First-principles data

H_i in a-InGaZnO4 (quench rate 3 K/ps) / HISS (remark: a learned potential made the glass; not checked against measurements; some of its traps are shallow in r2SCAN, and may ionise in a larger cell) / site-to-site standard deviation of the +1/-1 thermodynamic transition level: 0.18 eV / standard deviation among sites of the charge-state transition level (+1/-1), after any energetically downhill hop in either charge state: 0.18 eV